Simulation summary

At the DFT (r2SCAN) level, V2FeBe3 (P6_3/mmc) shows an atomic volume of 10.4 Å³ per atom.

At the DFT (r2SCAN) level, Cs2FeH5 (Cm) shows an atomic volume of 17.8 Å³ per atom.

At the DFT (r2SCAN) level, Ba2Be2HfO6 (C222) shows a total magnetic moment per atom of 0.00 μ_B/atom.

At the hybrid DFT (HSE06) level, Cs2NaLaAs2 (P4_2/nmc) shows a calculated minimum direct band gap of 1.95 eV.